{"formula": "LuTaS2Se2", "sg": "Pm, no. 6", "xc": "r²SCAN+D3(BJ)", "⟨d_NN⟩ (Lu site, 5-fold coordination) [Å]": 2.680}